First-principles data

We ran DFT-PBEsol on O<sub>5</sub>SiW in #107 and found that its lattice constant a is 4.924 Å, its lattice constant c is 8.560 Å, its density is 4.671 g/cm³, its mean distance to the nearest neighbour is 1.723 Å and its longest distance from Si to its first shell of neighbours is 1.717 Å. We ran PBE+D3(BJ) on InGaSeTe in P-6m2 (at 2 GPa) and found that its lattice constant a is 3.994 Å, its lattice constant c is 16.12 Å, its density is 5.832 g/cm³, its mean distance to the nearest neighbour is 2.619 Å, its shortest distance from Te to its first shell of neighbours is 2.774 Å and its longest distance from Te to its first shell of neighbours is 2.774 Å. When Ge<sub>4</sub>S<sub>2</sub>SeTe in #6 (ε<sub>biax</sub> = +1% in the (001) plane) is calculated with rev-vdW-DF2 (remark: doubtful), the lattice constant a is 4.523 Å and the longest distance from Te to its first shell of neighbours is 3.398 Å. We ran DFT (LDA) on CoNi<sub>3</sub>Si<sub>8</sub> in #166 and found that its lattice constant a is 3.770 Å, its lattice constant c is 36.90 Å, its density is 5.042 g/cm³, its mean distance to the nearest neighbour is 2.287 Å, its shortest distance from Si to its first shell of neighbours is 2.253 Å and its longest distance from Si to its first shell of neighbours is 2.660 Å.